Calculated properties

formula & functional & energy from the start [eV] \\
\hline
Si: silicon with 1 Pt and 1 H added, structure 165c1f & PBEsol & 0.16 \\